First-principles data

r2SCAN+D3(BJ) gives C12H8Br2AuN4 in P-1, No. 2 a longest H–X distance (X = first-shell neighbor) of 1.083 Å.
GGA-PBEsol predicts that Ba2SrCu3As3 in R32, No. 155 (R32 chemical order, 58% hetero-pairs) has an E_f of -0.77 eV/atom.
BEEF-vdW gives SrCaTi4O8 in Amm2, No. 38 an electronic density of states near the Fermi level (within about 0.4 eV) of 0.457 states/eV per atom.
HSE06+BSE predicts that orthorhombic BeSiN2 in Pna21 (+0.75% biaxial strain in the (001) plane) has a n at 589 nm including e–h interaction of 2.148.
DD-r2SCANH gives Mg3Zn2Se2Te3 in Imm2 a theoretical direct band gap of 3.120 eV.
GGA-PBEsol gives SrLu2HfO6 in R-3 (+2% biaxial strain in the (0001) plane) an average electron effective mass of 0.43 m_e.
HSE03 predicts that AuGe4 in Ccce, No. 68 has a volume per atom of 19.1 Å3/atom.
GGA-PBEsol predicts that Ba2PtFeZn6 in Fm-3m, No. 225 (P = 4 GPa) has an electronic density of states near the Fermi level (within about 0.2 eV) of 0.500 states/eV per atom.
GW (G0W0 from HSE06) gives Cu2SrSnSe4 in I-42m, No. 121 a theoretical band gap of 1.05 eV.
PET-MAD-S 1.6 (machine-learned potential) gives HgSnSTe in P4/mmm, No. 123 a Hill shear modulus of 21.70 GPa, a Young's modulus (Voigt–Reuss–Hill average) of 56.97 GPa, a C11 of 62.55 GPa, a C12 of 37.82 GPa, a C13 of 34.57 GPa and a C33 of 138.8 GPa.
rSCAN predicts that NbPt2Se6 in C2/m, No. 12 has an electronic density of states near the Fermi level (within about 0.2 eV) of 0.503 states/eV per atom.
HSE gives Ge2SeTe in Cm (remark: doubtful: it includes the strain energy of another functional's geometry) an E_f of -0.10 eV/atom.
Experiment gives MoC (Fm-3m) a band gap of 0 eV (NaCl type, a metal, no gap). GW (G0W0 from PBE) predicts that cubic MoC has a theoretical band gap of 0.00 eV.
DFT-LDA predicts that HfTi5Ga4 in P4/m, No. 83 (using the HfTi5Si4 cell parameters) has an electronic density of states near the Fermi level (within about 0.2 eV) of 1.247 states/eV per atom.
RPA@r2SCAN predicts that Ba2SnBi2 in Immm has an E_f of -0.81 eV/atom.
SOGGA11 gives Sr2ZrSnO6 in C2/m a volume per atom of 14.0 Å3/atom.
DFT-LDA gives LiNaAl2Se4 in I-42m, No. 121 (remark: doubtful: it includes the strain energy of another functional's geometry) an E_f of -0.99 eV/atom.
GGA-PBEsol gives BeMn3Te4 in P-4m2, No. 115 (+2.25% [110] uniaxial strain, lateral dimensions fixed) a hole eff. mass (directional harmonic avg.) of 0.830 m_e, a highest spin moment of any atom of 4.116 μ_B, an E_strain of 2.301 meV per atom and a tension-positive uniaxial stress of 1.252 GPa.
MEAM (force field) predicts that CrCo5 in P4/mmm has a Hill shear modulus of 71.42 GPa, a Young's modulus (Voigt–Reuss–Hill average) of 191.0 GPa, a C11 of 319.4 GPa, a C12 of 111.7 GPa, a C13 of 159.1 GPa and a C33 of 258.5 GPa.
r²SCAN predicts that SnGe4Se5 in Immm, No. 71 has a lattice parameter a of 4.019 Å, a cell parameter along the b axis of 5.711 Å, a unit-cell edge length c of 20.23 Å, a density of 5.753 g/cc, an average distance from each atom to its closest neighbor of 2.788 Å and a shortest bond length from Se to its first coordination sphere of 2.763 Å.
r²SCAN predicts that hexagonal EuCl3 has an electronic density of states near the Fermi level (within about 0.2 eV) of 1.569 states/eV per atom, a DOS spin polarization near EF of 99.16 % and a highest spin moment of any atom of 6.066 μ_B.
MACE-MPA-0 (machine-learned potential) gives YMn2PbSi in I4mm, No. 107 (remark: not the ground state) a volume per atom of 19.3 Å3/atom.
r2SCAN-L predicts that VFeCo6 in P-6m2 (remark: doubtful) has an electronic density of states near the Fermi level (within about 0.2 eV) of 1.014 states/eV per atom, a DOS spin polarization near EF of -59.16 % and a highest spin moment of any atom of 2.395 μ_B.
GGA-PBEsol gives Ga3Al2N4P in R3m, No. 160 (under uniaxial strain of +2.4% in the [0001] direction) a volume per atom of 12.6 Å3/atom.